Simulation summary

Within dielectric-dependent range-separated hybrid r2SCAN, vacancy–substitutional complex V_S–Cr_Mo in a freestanding 2H-MoS2 sheet is found to have a stable charge state at midgap Fermi level of 0.00 e, a largest stable q (signed) of 1 e and a minimum stable charge state of -1 e.

Within r2SCAN-D4/SMD//B3LYP-D4, the aqueous cleavage of the Si-O bond of SiH2(OH)-OSiH3 (a cluster model of hydrogen silsesquioxane) by water (helped by H3PO4) (3 further explicit waters, etchant at 1 mol/L, associative path) (remark: this method missed its lab check; the change with temperature is unreliable) is found to have a decadic logarithm of the Eyring–Polanyi rate per bond in s⁻¹ at 80 °C with etchant at 1 mol dm⁻³ of 2.6 and a decadic logarithm of the Eyring–Polanyi rate per bond in s⁻¹ at 160 °C with etchant at 1 mol dm⁻³ of 2.5.